Calculated properties

compound; space group; method; result
Cs6PbCl8; R-3; r2SCAN+rVV10; enthalpy of formation -2.14 eV/atom
C16H12N4S2; P-1; r2SCAN+rVV10; "hole effective mass at 12 degrees from the crystallographic a direction 8.1 m_0; mh* (19° from b*) 46 m_0"
scandium monoselenide; P-6m2; r2SCAN; "width of the hyperbolic frequency range 0.00 eV; average interband contribution to Im(ε) in the 800–2500 nm range 5.7"
TiSc3Li3S8; R-3m; r2SCAN; "energy above the convex hull 9 meV per atom; cohesive energy (E_coh) 4.92 eV/atom; density 2.72 g/cm^3"
AgBaNaGeS4; I-4; r2SCAN; bulk modulus B 43 GPa
Ni3Sr2P3; Immm; r2SCAN; theoretical band gap 0.00 eV
Sr2AgN; R3m; r2SCAN+rVV10; "energy above the convex hull 64 meV per atom; cohesive energy (E_coh) 3.46 eV/atom; density 5.07 g/cm^3"
WNbBa2O6; Fm-3m; r2SCAN+U; theoretical band gap 0.79 eV